Simulation summary

With r²SCAN, we obtain for Re diffusing by the vacancy mechanism in tungsten [#223] (on W's site, paired with a vacancy of W) a Bader charge of Re in the lowest-energy configuration of -0.92 e, a magnetic moment of Re in the lowest-energy state of 0 μ_B, a ground-state relaxation volume of -8.0 Å3 and a d_min(Re-W) in the lowest-energy configuration of 2.71 angstrom.

Calculations on Re diffusing by the vacancy mechanism in ruthenium monosilicide [#221] (on Si's site, paired with a vacancy of Si) with r²SCAN yield a Bader charge of Re in the lowest-energy configuration of 0.38 e, a magnetic moment of Re in the lowest-energy state of 1.39 μ_B, a ground-state relaxation volume of 0.0 Å3, a d_min(Re-Ru) in the lowest-energy configuration of 2.57 angstrom and a d_min(Re-Si) in the lowest-energy configuration of 2.88 angstrom.

With r²SCAN, we obtain for diffusion of interstitial Re in zirconium carbide [#225] a Bader charge of Re in the lowest-energy configuration of 0.79 e, a magnetic moment of Re in the lowest-energy state of 0 μ_B, a ground-state relaxation volume of 28.6 Å3, a d_min(Re-C) in the lowest-energy configuration of 1.96 angstrom and a d_min(Re-Zr) in the lowest-energy configuration of 2.51 angstrom.

With r²SCAN, we obtain for Re-for-W substitution in amorphous W₃₉Si₂₃N₃₈ (mean over sites) (remark: a learned potential made the glass) a Bader partial charge of rhenium of 0.25 e, a Bader volume of Re of 16.5 Å3, an on-site magnetic moment of Re of 0 μ_B and a nearest-neighbor distance of Re of 2.07 angstrom.

With r²SCAN, we obtain for Re on Si's site in WSi2 [I4/mmm] a partial charge on rhenium from Bader analysis of -0.23 e, an atomic magnetic moment of rhenium of 1.04 μ_B, a relaxation volume of 7.1 Å3, a nearest Re–W separation of 2.55 angstrom and a nearest Re–Si separation of 2.63 angstrom.

Calculations on lone rhenium adatom on suspended monolayer 1H-WS₂ with one oxygen dopant replacing an S atom of the upper face (where it lands from below) with r2SCAN+rVV10 yield a Bader partial charge of rhenium of 0.59 e, an atomic moment of rhenium by Hirshfeld analysis of 1.78 μ_B, a total magnetic moment of 3 μ_B, a minimum Re–S separation of 2.22 angstrom and a minimum Re–W separation of 2.84 angstrom.